Within RPBE//r2SCAN+rVV10, the etch step F2(g) → F (on a further Si) + F (on the site's neighbour Si), with the surface's Si-Si parted (the first reaction of F2 near the Si-Si chain bond of (*Si)(*SiF)2SiF) on Si(110) with a single fluorine atom chemisorbed on each first-layer silicon atom (1.25 nm² surface cell) (remark: r2SCAN+rVV10 missed its lab check on barriers; a lower path may exist; another bond may react more easily) is found to have an activation barrier (from the adsorbed state) of 0.20 eV, a transition-state energy (relative to the separated reactants) of 0.31 eV, a reverse barrier of 5.87 eV and an overall barrier (largest rise from any state to a later one) of 0.31 eV.
The reaction Sn-O-H* + ZrCl4 → Sn-O-ZrCl3* + HCl (next cycle's ligand exchange; following O-H* + SnCl4 → O-SnCl3* + HCl and then O-SnCl3* + H2O → O-SnCl2(OH)* + HCl and then O-SnCl2(OH)* + H2O → O-SnCl(OH)2* + HCl and then O-SnCl(OH)2* + H2O → O-Sn(OH)3* + HCl; the grafted Sn is bonded to one O and one OH of the surface) on (101) surface of α-cristobalite SiO2 with 4.9 Q³ silanols per nm² (1.63 nm² supercell) was studied in r2SCAN+rVV10 (remark: this method missed its lab check on barriers; a lower path may exist; the starting surface has a lower form), where its activation barrier (from the adsorbed state) equals 1.05 eV, its transition-state energy (relative to the separated reactants) equals -0.76 eV, its reverse barrier (from the adsorbed products) equals 0.01 eV and its overall barrier (largest rise from any state to a later one, desorption included) equals 1.46 eV.
The etch step (*Ge)GeH2F → *GeH + GeHF(g) (GeHF leaving) on Ge(111) with a single hydrogen atom chemisorbed on each first-layer germanium atom (1.25 nm² surface cell) was studied in HSE06-D3(BJ)//r2SCAN+rVV10 with a CCSD(T) cluster correction (remark: r2SCAN+rVV10 missed its lab check on barriers), where its activation barrier equals 1.82 eV and its overall barrier (largest rise from any state to a later one, desorption included) equals 1.82 eV.